crystal, symmetry, system, method, remark, electron-phonon resistivity at 300 K [micro-ohm cm]
Sc6Ga2N, Fm-3m, (001) in-plane biaxial strain of -0.5%, GGA-PBEsol, -, 49.5
CuAl4, R-3m, lattice fixed to that of AgAl4, r2SCAN meta-GGA, -, 7.0
WMoSi2, P21/m, -, r2SCAN meta-GGA, doubtful, 25.3
CuZnIn, F-43m, on the lattice of PtZnIn, GGA-PBEsol, -, 6.8
HfTa3CN3, P3m1, -, r2SCAN meta-GGA, -, 49.9
LaLuNiCu, Amm2, -, GGA-PBEsol, -, 43.3
YZrB4, P6/mmm, -, r2SCAN meta-GGA, -, 9.2
HfTa2NbC4, Pmmm, -, GGA-PBEsol, -, 23.6
Ti2NiAl8, P4/mmm, lattice fixed to that of Zr2NiAl8, GGA-PBEsol, -, 34.9
Au3Li, P4/mmm, -, GGA-PBEsol, -, 4.1
ZnLaSn, P4/nmm, -, GGA-PBEsol, -, 39.2
LaAgGa2, R-3m, -, r2SCAN meta-GGA, -, 27.1
MgScPdNi, F-43m, -, GGA-PBEsol, -, 10.3
Ti2N, P-31m, -, r2SCAN meta-GGA, -, 105.2
Rh3Sn, P63/mmc, lattice fixed to that of Ni3Sn, r2SCAN meta-GGA, -, 15.1
Zr6PdIn, Pm-3, -, GGA-PBEsol, -, 73.6
ZrRuAu2, P4/mmm, -, r2SCAN meta-GGA, -, 18.4
TiMoSi2, Pmn21, -, r2SCAN meta-GGA, doubtful, 89.8
TiRhZn, P4mm, -, GGA-PBEsol, -, 44.8
IrCoAl2, Fm-3m, -, GGA-PBEsol, -, 4.7
IrCu2, P-3m1, -, GGA-PBEsol, -, 8.9
Zr2B, R3m, -, GGA-PBEsol, -, 78.1
Hf3TiPd2, P4mm, -, r2SCAN meta-GGA, -, 21.5
TaNiSi, F-43m, at 10 GPa, GGA-PBEsol, -, 57.2
LuPt2Al3, P6/mmm, -, r2SCAN meta-GGA, -, 25.1
BaCuGe2, R-3m, lattice fixed to that of BaPdGe2, GGA-PBEsol, -, 64.4
HfNb3CN2, Imm2, -, r2SCAN meta-GGA, -, 43.4
YTaGa, P4/nmm, lattice fixed to that of ScTaGa, GGA-PBEsol, -, 35.1
Ni5Al3, Cmmm, -, GGA-PBEsol, -, 10.3
VMo2, I4/mmm, -, GGA-PBEsol, -, 4.8
PtRh, R-3m, -, GGA-PBEsol, -, 6.8
Pt3B2, R-3c, -, GGA-PBEsol, -, 9.8